Crystal & Space group & Method & Remark & Static k value \\
\hline
Zn3S2Te & I-4m2 & DFT-PBEsol & doubtful & 10 \\